Computed values

clean NiSi(010) surface (indexed in Pnma with b as the shortest axis), surface Ni atom (bonded to 4 Si, and to Cl of the adsorbate; 0.1 Å above the adsorbate-free surface's top heavy atom; one of 2 alike) beside intact adsorbed PCl3, surface concentration Γ = 0.89 nm⁻² by PBEsol ΔSCF on r2SCAN+rVV10 geometries (remark: its lab check passed, but had no case like this; the thin slab distorts; the surface is metastable, as it has a lower form; its calibration, in a metal, may not carry over; at best metastable, as a reacted form is lower) → E_B(Ni 2p3/2) (E_F = 0, calibrated to one experimental line) 852.91 eV